free pair of neutral yttrium and silver atoms, lowest-energy electronic solution found, vs. two non-interacting atoms by scalar-relativistic PBE0 (remark: not checked against measurements) => pair potential V(r) at r = 0.7 Å 910.7 eV, pair potential V(r) at r = 0.8 Å 545.1 eV, pair potential V(r) at r = 0.9 Å 326.8 eV, pair potential V(r) at r = 1 Å 200.7 eV, pair potential V(r) at r = 1.1 Å 126.5 eV, pair potential V(r) at r = 1.2 Å 81.33 eV
hafnium monosilicide (space group No. 62), Hf-on-Si antisite by PBEsol + dilute-defect thermodynamics (remark: not checked against measurements) => low-T effective defect formation energy, E_f^eff, for the on-stoichiometry crystal 5.10 eV
In-Ga-Zn oxide (amorphous, 3:1:1 metal atomic ratio), O atom (neighbours Ga at 1.84 Å (which has 3 O), Ga at 2.02 Å (5 O), In at 2.05 Å (5 O); 2.91 Å from the defect) at an O vacancy holding one H (charge -1; as H on metal; the missing O was bonded to 2 In and 1 Ga; nearest metals Ga at 1.9 Å, In at 2.2 Å, In at 2.5 Å, In at 3.5 Å and In at 3.7 Å) by HSE06 on r²SCAN geometries (remark: such values missed their lab check; a learned potential made the glass; it may ionize in a larger cell; metals trap two of the electrons, and in HSE06 such forms are almost never as stable as charge +1) => C_Q(¹⁷O) 5.21 MHz, quadrupolar asymmetry parameter ηQ 0.35
the reaction CCHCHCHCC* → CHCHCHC* + C2* on Si-terminated tetragonal WSi2(112) by rev-vdW-DF2 (remark: this method missed its lab check) => activation barrier relative to the adsorbed reactant 1.79 eV
C2H5 on Mo(110), surface cell area 1.12 nm² by rev-vdW-DF2 => integral formation energy per adsorbate at 0.9 nm⁻², CH4(g)/H2(g) references 0.40 eV, integral formation energy per adsorbate at 1.8 nm⁻², CH4(g)/H2(g) references 0.42 eV, integral formation energy per adsorbate at 2.7 nm⁻², CH4(g)/H2(g) references 0.44 eV, integral formation energy per adsorbate at 3.6 nm⁻², CH4(g)/H2(g) references 0.45 eV, integral formation energy per adsorbate at 4.5 nm⁻², CH4(g)/H2(g) references 0.57 eV, integral formation energy per adsorbate at 5.3 nm⁻², CH4(g)/H2(g) references 0.61 eV
bare TiN(100), reaction [C2H5O]* + HfCl4 → Cl* + [C2H5O]HfCl3 at a full inhibitor layer of ethanol (bound by EtOH → C2H5O* + ½ H2; 6.7 per nm²), less one molecule per cell,, 1.78 nm² cell, gas at 10 Pa by transition-state theory on r²SCAN+rVV10 (remark: not checked against measurements; in the adsorbed product the ligand only bridges to the surface; with estimated vibrations) => Arrhenius desorption energy E_des of the gaseous product, T = 250 °C 1.59 eV, log₁₀ of the Arrhenius prefactor for desorption of the gaseous reaction product, in s⁻¹, at 250 °C 18.7, log10[k_des(product) (s⁻¹)] at 250 °C 3.4
polar orthorhombic HfO2 (space group 29) with cation-site Cd at 9.38% and compensating O vacancies on 4.69% of the O sublattice, relaxed lattice parameters and positions (zero stress), one Hf29Cd3O61 SQS, no configurational averaging by hybrid DFT (HSE06) => average clamped static dielectric constant 22.6, clamped static relative permittivity along a (long axis) 20.0, εb at fixed strain (static) 22.5, static dielectric constant along the polar c axis at fixed strain 25.1
bare Cu(111) surface, reaction [C2H3O2]* + Hf(NEtMe)4 → NEtMe* + [C2H3O2]Hf(NEtMe)3* (Hf(NEtMe)4 = tetrakis(ethylmethylamido)hafnium) at a full inhibitor layer of acetic acid (bound by AcOH → C2H3O2* + ½ H2; 6.7 per nm²), less one molecule per cell,, 1.48 nm² supercell by optB88-vdW//r²SCAN+rVV10 (remark: not checked against measurements; a product has no bond to the surface, and might desorb) => E(adsorbed products) − E(separated reactants) -1.30 eV